SevenNet-0 (machine-learned potential) gives monoclinic ordered NaGaTe0.5Se1.5 (C2, #5) (remark: without LO-TO splitting) a top zone-centre optical mode of 224 1/cm. GGA-PBEsol predicts that tetragonal Ca2O6ScTa (I4/m, #87) (remark: without LO-TO splitting) has a top zone-centre optical mode of 845 1/cm. GGA-PBEsol predicts that TiPd2In (Fm-3m) (remark: without LO-TO splitting) has a top zone-centre optical mode of 186 1/cm. r2SCAN+D3(BJ) gives TlGaSSe (P63mc) (+2.4% biaxial strain in the (0001) plane) (remark: without LO-TO splitting) a top zone-centre optical mode of 274 1/cm. HSE06 hybrid DFT gives tetragonal Mn2Pb2Y (I4/mmm, #139) (remark: not the ground state; without LO-TO splitting) a top zone-centre optical mode of 186 1/cm. GGA-PBEsol predicts that cubic NPtV3 (Pm-3m, #221) (remark: without LO-TO splitting) has a top zone-centre optical mode of 727 1/cm. r2SCAN meta-GGA gives trigonal AlHgIS (P3m1, #156) (remark: without LO-TO splitting) a top zone-centre optical mode of 450 1/cm. HSE06 hybrid DFT predicts that monoclinic ordered BeZn1.5Cd0.5SeTe2 (C2, #5) (uniaxial strain ∥ [100]: -2%) (remark: without LO-TO splitting) has a top zone-centre optical mode of 471 1/cm. GGA-PBEsol gives germanium-III (+3% equibiaxial strain in (001), other strain components zero) (remark: without LO-TO splitting) a top zone-centre optical mode of 261 1/cm. Experiment gives unstrained Ge (diamond type, Fd-3m) a highest zone-centre phonon of 301 cm⁻¹ (Raman scattering). SevenNet-l3i5 (machine-learned potential) predicts that tetragonal F5NaORb2Zr (I4mm, #107) (remark: without LO-TO splitting) has a top zone-centre optical mode of 782 1/cm. GGA-PBEsol predicts that tetragonal ordered Cd0.25Hg0.5Zn0.25Te (I-4, #82) (remark: without LO-TO splitting) has a top zone-centre optical mode of 174 1/cm. r2SCAN meta-GGA predicts that tetragonal Mg2ScY3 (P4/mmm, #123) (uniaxial strain ∥ [100]: -1.5%) (remark: without LO-TO splitting) has a top zone-centre optical mode of 226 1/cm.